SnSc2TeSe4 in No. 1 / hybrid DFT (HSE06) / computed smallest direct gap 1.647 eV